Computed values

| Compound | Symmetry | Theory | Volume [Å³/atom] |
|---|---|---|---|
| antifluorite Mg2Ge | Fm-3m | r²SCAN | 21 |